DFT results

Within r²SCAN, the (010) face of As2SSc3 (Immm, orthorhombic) (film thickness 10.7 Å) is found to have a vacuum work function of 3.47 eV. Within LDA, a neutral arsenic vacancy defect (site 2 of 4) in Al5As8BGa2 (Fmm2, orthorhombic) (32-atom supercell) (remark: doubtful: the moment doesn't fit the electron count, so bands are partly filled on this k-mesh) is found to have a total spin moment ms of the cell of 0.854 μ_B and a largest single-site spin moment (m_max) of 0.059 μ_B. Within LDA, the (10-10) face of Al3FeLa3Si2 (P-62m, hexagonal) (film thickness 18.3 Å) is found to have a vacuum work function of 3.10 eV. MgCu2 (P63/mmc) was studied in r²SCAN, where its DOS within ~0.4 eV of EF equals 0.377 states/eV per atom. GaInRh3S2 (R-3m, rhombohedral) was studied in HSE06, where its formation energy from the elements equals -0.69 eV atom⁻¹. Within AM05, a thin (100)-oriented layer of FeNi8Pt2 (with a thickness of about 12 Å, orientation given in the ordered crystal's own axes) is found to have a DOS within ~0.2 eV of EF of 1.210 states/eV per atom, a degree of spin polarisation around EF of -65.00 % and a largest single-site spin moment (m_max) of 2.720 μ_B. Within PBEsol+D3(BJ), Sr4TeS3 (Pm-3m) is found to have a calculated energy band gap of 1.94 eV. Au2CaMg2 (I4/mmm, tetragonal) was studied in PBEsol, where its DOS within ~0.4 eV of EF equals 0.440 states/eV per atom.